Simulation summary

formula, symmetry, case, method, remark, result
Mn2V2C3, "R-3m, No. 166", -, DFT (PBEsol), -, atomic volume 9.1 Å³/atom
Sr5CaRu3H18, Imm2, -, r2SCAN meta-GGA, -, ρ_calc 4.15 g/cm3; energy relative to the most stable decomposition products 5 meV atom⁻¹; cohesive energy (E_coh) 3.36 eV per atom
Cm6NiAs2, P-62m, -, r2SCAN meta-GGA, -, ρ_calc 12.16 g/cm3; energy relative to the most stable decomposition products 62 meV atom⁻¹; cohesive energy (E_coh) 4.41 eV per atom; DOS at EF 0.63 per eV per atom
FeNi2SbO6, "Pna21, No. 33", -, r2SCAN+U, -, shear modulus 60 GPa; elastic modulus 160 GPa
Nb2Si2SbTe, "P4mm, No. 99", -, r2SCAN meta-GGA, -, atomic volume 18.8 Å³/atom
SrLa2GeO6, C2/m, no spin, r2SCAN+U, -, ρ_calc 6.34 g/cm3
VTi3N4, "Cmmm, No. 65", -, the RPA on the volume (on r2SCAN's orbitals), -, RPA equilibrium volume 9.38 Å³/atom
Ga3TiO6, C2/m, -, r2SCAN+U, -, calculated E_gap 0.76 eV
MnHoPS, "Pmn21, No. 31", -, r2SCAN+rVV10, -, formation energy from the elements -1.51 eV per atom
Mn(O2)(SO4)·7H2O, "P-1, No. 2", -, r2SCAN+U+rVV10, -, atomic volume 8.6 Å³/atom
SnCr2Te5, "P63/mmc, No. 194", -, r2SCAN+rVV10, -, maximum atomic magnetic moment μ_max 3.36 Bohr magnetons; magnetization 0.00 T; magnitude of the spin polarisation P at the Fermi energy 0.00 %; min(E_non-FM) − EFM -11 meV per magnetic atom
MgSc4Si2, "Ibam, No. 72", -, "PET-OMat, harmonic, on a structure that the potential relaxed and DFT didn't", -, "lowest Γ-point optical phonon frequency from a machine-learned potential (negative if imaginary) 40 cm^-1; MLIP highest zone-center phonon frequency without the non-analytical correction 357 cm^-1; phonon ω_min over cell-doubling q (ML potential, < 0 if imaginary) 19 cm^-1; largest imaginary phonon frequency from a machine-learning potential (given as negative, 0 if none) 0 cm^-1; upper limit of the phonon spectrum predicted by an ML potential 357 cm^-1; average vibrational frequency calculated with a machine-learned force field 205 cm^-1"
CuAgY2O4, "R-3m, No. 166", -, r2SCAN meta-GGA, -, atomic volume 15.9 Å³/atom
Ni3CaSe4, "Imm2, No. 44", -, r2SCAN meta-GGA, -, ρ_calc 5.91 g/cm3; energy relative to the most stable decomposition products 52 meV atom⁻¹; cohesive energy (E_coh) 4.06 eV per atom; DOS at EF 0.07 per eV per atom
ReW2CrBaNa3O12, "P2/c, No. 13", -, r2SCAN+U, -, maximum atomic magnetic moment μ_max 2.37 Bohr magnetons; magnetization 0.00 T; min(E_non-FM) − EFM -107.6 meV per magnetic atom
Ba2GeSiP4, "P1, No. 1", -, r2SCAN meta-GGA, -, formation energy from the elements -0.61 eV per atom
SnGeSiS6, "P21/c, No. 14", -, r2SCAN+rVV10, -, net magnetic moment μ 0.00 Bohr magnetons per atom
PdAgGa2, P21/m, -, r2SCAN meta-GGA, -, formation energy from the elements -0.29 eV per atom
Ba2Sr2BiSbTe, P212121, "light: sun, lifetime: 1, gap: HSE06, bands: semilocal", AMSET (on r2SCAN's bands), -, electron mobility in the cell 6.2 cm² V⁻¹ s⁻¹; hole mobility in the cell 38.1 cm² V⁻¹ s⁻¹
Al5Au2Mg3, "C2/m, No. 12", -, r2SCAN meta-GGA, -, atomic volume 18.1 Å³/atom
Mo2TaC2, "Cmc21, No. 36", compare: mixture, BEEF-vdW against the same mixture relaxed again, -, ΔE vs. competing-phase mixture (BEEF-vdW) 13 meV atom⁻¹
Ti2Zn3Si, Pmm2, -, r2SCAN meta-GGA, -, net magnetic moment μ 0.00 Bohr magnetons per atom
NbBiSb2Te6, "P-1, No. 2", -, r2SCAN+rVV10, -, net magnetic moment μ 0.00 Bohr magnetons per atom
Zr2InCd2Na5O10, "C2, No. 5", -, HSE06 hybrid DFT, -, formation energy from the elements -2.10 eV per atom
SiNBr, Pca21, -, G0W0 with spin-orbit coupling, -, calculated E_gap 6.91 eV
Ti2RuO6, P21/c, -, r2SCAN+U, -, maximum atomic magnetic moment μ_max 0.98 Bohr magnetons; magnetization 0.00 T; min(E_non-FM) − EFM -170.8 meV per magnetic atom
Fe2(P2O7)Cl2, C2, -, HSE06 hybrid DFT, -, calculated lowest direct bandgap 3.71 eV; ρ_calc 2.38 g/cm3; energy relative to the most stable decomposition products 3 meV atom⁻¹
V2NbC2 (01-18) surface, "R-3m, No. 166", -, r2SCAN meta-GGA, -, WF 3.77 eV
OsCsO4, "I41/a, No. 88", -, r2SCAN meta-GGA, the magnetic order is undecided, maximum atomic magnetic moment μ_max 0.32 Bohr magnetons; magnetization 0.09 T; min(E_non-FM) − EFM 0.0 meV per magnetic atom
Co2O(PO4), C2/c, -, r2SCAN+U, -, formation energy from the elements -1.83 eV per atom
technetium mononitride, "Pm-3m, No. 221", -, HSE06 hybrid DFT, -, calculated E_gap 0.00 eV
In2YN3, "P-3m1, No. 164", -, r2SCAN+rVV10, -, atomic volume 13.2 Å³/atom